{"compound": "Na₂LiBe₂F₇", "space_group": "#113", "method": "r2SCAN", "density [g/cm³]": 2.49, "energy above competing phases [meV/atom]": 4, "cohesive energy [eV/atom]": 4.77}
{"compound": "GaGe₃C₃N(011)", "space_group": "#6", "method": "r2SCAN", "remark": "may be polar", "surface energy [J/m²]": 2.24}